Calculated properties

PET-OMat-S (machine-learned potential) run on Ti3RhIr8 intermetallic (No. 10) finished: heat of formation = -0.72 eV per atom
r2SCAN run on yttrium manganese gold carbide Y2MnAuC (No. 123), N atom occupying a C lattice site, 1-in-6 replacement finished: energy of substitution = -2.32 eV